Computed values

Within HISS + transition-state theory with r2SCAN prefactors, interstitial H in amorphous In-Sn oxide (In:Sn = 5:1) (155-atom sample no. 2) (remark: a learned potential made the glass; the activation energy is too high, to judge by measurements on In-Ga-Zn oxides) is found to have a log10 of the defect's diffusivity in cm²/s (charge +1, at 100 °C) of -20.8, a log10 of the defect's diffusivity in cm²/s (charge +1, at 200 °C) of -16.8, a log10 of the defect's diffusivity in cm²/s (charge +1, at 300 °C) of -14.2 and a log10 of the defect's diffusivity in cm²/s (charge +1, at 400 °C) of -12.4.